We ran r2SCAN+U on tetragonal VO(AsO4) (vanadyl arsenate) (space group P4/n) and found that its calculated density is 3.97 g/cc.